rhombohedral AuCl$_{2}$K (space group R$\bar{3}$m)
functional: r2SCAN+rVV10
potassium electric field gradient (V$_{zz}$): 0.81 ×10²¹ V/m²
asymmetry parameter η of the K EFG tensor: 0.00
absolute value of the nuclear quadrupole coupling constant of potassium: 1.18 MHz
position of the highest-frequency peak in the potassium NQR spectrum: 0.589 MHz
chlorine electric field gradient (V$_{zz}$): 16.7 ×10²¹ V/m²
asymmetry parameter η of the Cl EFG tensor: 0.00

Sc4SbTe4 (space group C2/m)
functional: r2SCAN+rVV10
antimony electric field gradient (V$_{zz}$): 0.11 ×10²¹ V/m²
asymmetry parameter η of the Sb EFG tensor: 0.22
absolute value of the nuclear quadrupole coupling constant of antimony: 1.49 MHz
position of the highest-frequency peak in the antimony NQR spectrum: 0.441 MHz